| Formula | Symmetry | Case | Method | Result |
|---|---|---|---|---|
| In2Ag9Au | No. 65 | +1.6% [100] uniaxial strain | optB88-vdW | volume 18.5 A^3/atom |
| In4ZnMgO8 | No. 216 | - | MACE-MPA-0+D3(BJ) (machine-learned potential) | lowest zone-center optical phonon frequency (negative if imaginary) 71.89 cm-1 |
| GaScBa2O4F2 | No. 139 | under biaxial strain of +1% in the (110) plane, other dimensions fixed | DFT (LDA) | electron effective mass 0.48 m_e |
| PbNbSr2O6 | No. 123 | - | DFT (LDA) | volume 14.4 A^3/atom |